Simulation summary

RPBE gives Ta at the Ir Σ3 (112)[1-10] symmetric tilt GB (fcc) (solute coverage of one atom per 0.72 nm²) (remark: the same calculation in r2SCAN missed its lab check) a segregation energy from a substitutional site in bulk Ir (negative if bound) (most stable site) of 0.14 eV.
DFT-PBEsol gives nickel at the coincidence-lattice interface of iridium (111) with the aluminum-terminated (0001) face of α-phase Al2O3 (1 solute per 0.77 nm², 3:1 surface unit cell match, twist angle 30°, Al2O3 strain -1.1% and -1.1%) (remark: not checked against measurements; an idealized interface, with no sites tried inside the Al2O3; the cell's two interfaces act on each other across the thin layer) a segregation energy from a substitutional site in bulk Ir (negative if bound) (most stable site) of -0.25 eV.